According to DFT-HSE06, Hg on Sn's site in rutile SnO2 in P42/mnm (charge +1, spin 1/2, about C2h symmetry, nucleus: Sn with 6 O at 2.03 to 2.07 Å, 2.04 Å from the atom with the most spin, mean of 2 alike) (remark: the isotropic part lacks core polarization) has a principal ¹¹⁹Sn hyperfine value (smallest in size) of 142 MHz, a principal ¹¹⁹Sn hyperfine value (middle in size) of 149 MHz and a principal ¹¹⁹Sn hyperfine value (largest in size) of 150 MHz.
At the DFT-HSE06 level, Sn<sub>Y</sub> in cubic yttrium oxide in #206 (charge -2, spin 1/2, on the Y site with 6 O at a mean 2.28 Å, about C3 symmetry, nucleus: Sn with 3 O at 2.39 to 2.40 Å, part of the defect and with the most spin) (remark: this charge is never the stable one; the isotropic part lacks core polarization) shows a principal ¹¹⁹Sn hyperfine value (smallest in size) of -108 MHz, a principal ¹¹⁹Sn hyperfine value (middle in size) of 1186 MHz and a principal ¹¹⁹Sn hyperfine value (largest in size) of 1186 MHz.